formula & space group & case & method & remark & result \\
\hline
orthorhombic SnWO$_5$ & Pmn2$_1$, No. 31 & ε_[001] = -3.6%, uniaxial & DFT-PBE & - & hole effective mass m$_h$* harmonically averaged over directions 2.910 m_0 \\
trigonal Mg$_2$Cd$_2$Se$_3$Te & P3m1, No. 156 & - & DFT-r2SCAN & - & hole effective mass m$_h$* harmonically averaged over directions 0.488 m_0; Voigt–Reuss–Hill shear modulus 15.06 GPa; polycrystalline Young's modulus (Hill) 40.80 GPa; elastic modulus C$_{11}$ 67.83 GPa; elastic modulus C$_{12}$ 38.62 GPa \\
hexagonal delafossite CuScO$_2$ & - & - & GLLB-SC & doubtful & hole effective mass m$_h$* harmonically averaged over directions 5.053 m_0 \\
orthorhombic Sn$_2$SiGeO$_8$ & Immm, No. 71 & - & DFT-PBEsol & - & hole effective mass m$_h$* harmonically averaged over directions 1.336 m_0 \\